Task: estimate the DD-r2SCAN result for S on O's site in monoclinic HfO2 in P21/c (on the O site with 3 Hf neighbours at a mean 2.08 Å, net spin 1 μB at charge +5 and 0 μB at charge +4) (remark: it has rearranged away from the named sites; one charge is never the lowest (negative U); the same atoms are lower as another defect; an unsure charge correction; such values missed their lab check).
Answer: relaxation energy (charge +5, from the geometry of charge +4) 1.23 eV, Huang Rhys factor (charge +5, from the geometry of charge +4) 30, effective phonon energy (charge +5, along the +5/+4 configuration coordinate) 35 meV, relaxation energy (charge +4, from the geometry of charge +5) 1.45 eV, Huang Rhys factor (charge +4, from the geometry of charge +5) 52 and effective phonon energy (charge +4, along the +5/+4 configuration coordinate) 24 meV

Task: estimate the HSE06 result for Pt at an interstitial site in α-quartz silica in P3221 (net magnetization 1 μB (q = -1), 0 μB (q = -2), metastable geometry for q = -1) (remark: one charge is never the lowest (negative U); such values missed their lab check).
Answer: relaxation energy (charge -1, from the geometry of charge -2) 0.95 eV, Huang Rhys factor (charge -1, from the geometry of charge -2) 40, effective phonon energy (charge -1, along the -1/-2 configuration coordinate) 17 meV, relaxation energy (charge -2, from the geometry of charge -1) 1.06 eV, Huang Rhys factor (charge -2, from the geometry of charge -1) 46 and effective phonon energy (charge -2, along the -1/-2 configuration coordinate) 17 meV

Q: What does HSE06 give for Cu incorporated on the Ga sublattice in β-gallium oxide in C2/m (gallium site having 6 oxygen neighbours, mean distance 2.00 Å, excess of spin-up over spin-down worth 3 μB at charge +1 and 2 μB at charge 0) (remark: from an extrapolated curve; such values missed their lab check)?
A: The relaxation energy (charge +1, from the geometry of charge 0) is 0.82 eV and the Huang Rhys factor (charge +1, from the geometry of charge 0) is 19.

Q: What does HISS give for Sb incorporated on the N sublattice in β-silicon nitride (at the N site with 3 Si neighbors (average distance 1.74 Å), spin moment 1 μB in the +3 charge state and 0 μB in the +2 charge state, with the +2 charge state in a metastable structure) (remark: it has rearranged away from the named sites; such values missed their lab check)?
A: The relaxation energy (charge +3, from the geometry of charge +2) is 0.87 eV, the Huang Rhys factor (charge +3, from the geometry of charge +2) is 20, the effective phonon energy (charge +3, along the +3/+2 configuration coordinate) is 37 meV, the relaxation energy (charge +2, from the geometry of charge +3) is 0.91 eV, the Huang Rhys factor (charge +2, from the geometry of charge +3) is 20 and the effective phonon energy (charge +2, along the +3/+2 configuration coordinate) is 39 meV.

Q: What does r2SCAN give for a Sb substitutional adjacent to the vacancy in diamond cubic silicon in Fd-3m (total magnetic moment 0 μB for q = +1 and 1 μB for q = 0) (remark: the spin is unsure; such values missed their lab check)?
A: The relaxation energy (charge +1, from the geometry of charge 0) is 0.07 eV, the Huang Rhys factor (charge +1, from the geometry of charge 0) is 4.1, the effective phonon energy (charge +1, along the +1/0 configuration coordinate) is 17 meV, the relaxation energy (charge 0, from the geometry of charge +1) is 0.08 eV, the Huang Rhys factor (charge 0, from the geometry of charge +1) is 4.3 and the effective phonon energy (charge 0, along the +1/0 configuration coordinate) is 18 meV.

Q: What does HISS give for P incorporated on the O sublattice in sapphire (alumina) (total magnetic moment 1 μB for q = +4 and 0 μB for q = +3) (remark: it has rearranged away from the named sites; an unsure charge correction; such values missed their lab check)?
A: The relaxation energy (charge +4, from the geometry of charge +3) is 1.81 eV, the Huang Rhys factor (charge +4, from the geometry of charge +3) is 35, the effective phonon energy (charge +4, along the +4/+3 configuration coordinate) is 46 meV, the relaxation energy (charge +3, from the geometry of charge +4) is 1.89 eV, the Huang Rhys factor (charge +3, from the geometry of charge +4) is 32 and the effective phonon energy (charge +3, along the +4/+3 configuration coordinate) is 53 meV.

Q: What does DD-r2SCAN give for a vacancy of Zr in HfZrO4 in Pc (net spin 0 μB at charge -2 and 1 μB at charge -3, in a metastable form at charge -2) (remark: a lower electronic state was found; one charge is never the lowest (negative U); such values missed their lab check)?
A: The relaxation energy (charge -2, from the geometry of charge -3) is 2.44 eV, the Huang Rhys factor (charge -2, from the geometry of charge -3) is 44, the effective phonon energy (charge -2, along the -2/-3 configuration coordinate) is 53 meV and the effective phonon energy (charge -3, along the -2/-3 configuration coordinate) is 30 meV.

Q: What does HSE06 give for a Zr-site vacancy in monoclinic zirconia (total magnetic moment 1 μB for q = -3 and 0 μB for q = -4) (remark: one charge is never the lowest (negative U); such values missed their lab check)?
A: The relaxation energy (charge -3, from the geometry of charge -4) is 1.29 eV, the Huang Rhys factor (charge -3, from the geometry of charge -4) is 32, the effective phonon energy (charge -3, along the -3/-4 configuration coordinate) is 36 meV, the relaxation energy (charge -4, from the geometry of charge -3) is 1.69 eV, the Huang Rhys factor (charge -4, from the geometry of charge -3) is 41 and the effective phonon energy (charge -4, along the -3/-4 configuration coordinate) is 37 meV.

Q: What does r2SCAN give for Rh at an interstitial site in wurtzite gallium nitride (total magnetic moment 2 μB for q = +1 and 1 μB for q = 0) (remark: from an extrapolated curve; such values missed their lab check)?
A: The relaxation energy (charge 0, from the geometry of charge +1) is 2.03 eV.

Task: estimate the DD-r2SCAN result for a F substitutional in carbon in Fd-3m (total magnetic moment 2 μB for q = -1 and 1 μB for q = -2) (remark: such values missed their lab check).
Answer: relaxation energy (charge -1, from the geometry of charge -2) 0.12 eV, Huang Rhys factor (charge -1, from the geometry of charge -2) 2.5, effective phonon energy (charge -1, along the -1/-2 configuration coordinate) 49 meV, relaxation energy (charge -2, from the geometry of charge -1) 0.14 eV, Huang Rhys factor (charge -2, from the geometry of charge -1) 2.6 and effective phonon energy (charge -2, along the -1/-2 configuration coordinate) 55 meV

Q: What does r2SCAN give for Mo incorporated on the In sublattice in bixbyite indium oxide in Ia-3 (indium site having 6 oxygen neighbours, mean distance 2.19 Å, excess of spin-up over spin-down worth 0 μB at charge +3 and 1 μB at charge +2) (remark: from an extrapolated curve; such values missed their lab check)?
A: The relaxation energy (charge +2, from the geometry of charge +3) is 0.69 eV and the Huang Rhys factor (charge +2, from the geometry of charge +3) is 14.

Q: What does r2SCAN give for S incorporated on the C sublattice in 4H-silicon carbide in P63mc (at a hexagonal (h) C lattice site, total spin moment 0 μB in the +2 charge state and 1 μB in the +1 charge state) (remark: such values missed their lab check)?
A: The relaxation energy (charge +2, from the geometry of charge +1) is 0.62 eV, the Huang Rhys factor (charge +2, from the geometry of charge +1) is 10, the effective phonon energy (charge +2, along the +2/+1 configuration coordinate) is 54 meV, the effective phonon energy (charge +1, along the +2/+1 configuration coordinate) is 41 meV and the emission width at 0 K (hole capture at charge +1) is 0.50 eV.

Task: estimate the DD-r2SCAN result for W on In's site in InGaZnO4 in P2/m (with its cations ordered, on the In site with 6 O neighbours at a mean 2.19 Å, net spin 1 μB at charge +2 and 2 μB at charge +1) (remark: such values missed their lab check).
Answer: relaxation energy (charge +2, from the geometry of charge +1) 1.00 eV, Huang Rhys factor (charge +2, from the geometry of charge +1) 21, effective phonon energy (charge +2, along the +2/+1 configuration coordinate) 44 meV, relaxation energy (charge +1, from the geometry of charge +2) 1.03 eV, Huang Rhys factor (charge +1, from the geometry of charge +2) 22 and effective phonon energy (charge +1, along the +2/+1 configuration coordinate) 43 meV

Q: What does HSE06 give for a N-site vacancy in wurtzite aluminum nitride in P63mc (total magnetic moment 0 μB for q = +1 and 1 μB for q = 0) (remark: such values missed their lab check)?
A: The relaxation energy (charge +1, from the geometry of charge 0) is 0.96 eV, the Huang Rhys factor (charge +1, from the geometry of charge 0) is 19, the effective phonon energy (charge +1, along the +1/0 configuration coordinate) is 45 meV, the relaxation energy (charge 0, from the geometry of charge +1) is 0.91 eV, the Huang Rhys factor (charge 0, from the geometry of charge +1) is 17 and the effective phonon energy (charge 0, along the +1/0 configuration coordinate) is 46 meV.

Task: estimate the HISS result for a Si-site vacancy in zinc-blende SiGe (ordered alloy, total magnetic moment 1 μB for q = +1 and 0 μB for q = 0) (remark: the spin is unsure; a lower electronic state was found; such values missed their lab check).
Answer: relaxation energy (charge +1, from the geometry of charge 0) 0.40 eV, Huang Rhys factor (charge +1, from the geometry of charge 0) 35, effective phonon energy (charge +1, along the +1/0 configuration coordinate) 11 meV, relaxation energy (charge 0, from the geometry of charge +1) 0.37 eV, Huang Rhys factor (charge 0, from the geometry of charge +1) 38 and effective phonon energy (charge 0, along the +1/0 configuration coordinate) 10 meV

Q: What does HISS give for Li on In's site in zinc-blende InP in F-43m (net spin 1 μB at charge -1 and 0 μB at charge -2) (remark: from an extrapolated curve; such values missed their lab check)?
A: The relaxation energy (charge -1, from the geometry of charge -2) is 0.39 eV and the Huang Rhys factor (charge -1, from the geometry of charge -2) is 26.